First-principles data

Calculations on the reaction Ru(Me-amd)2(CO)* → Ru(Me-amd)(CO)* + Me-amd* on Ru(10-15) (Me-amd: N,N'-dimethylacetamidinate) with RPBE//rev-vdW-DF2 (remark: this method puts whole depositions too far uphill) yield a reaction energy E_rxn, non-interacting separate adsorbates of -1.09 eV.

Calculations on the reaction MoO(Cp)* → MoO* + (Cp)* on Mo(321) with rev-vdW-DF2 (remark: this method puts whole depositions too far uphill) yield a reaction energy E_rxn, non-interacting separate adsorbates of -0.37 eV.